DFT results

* BInPSb (space group R3m), under biaxial strain of -1.5% in the (0001) plane: PET-OMat-S (machine-learned potential) V/N 21.8 Å3/atom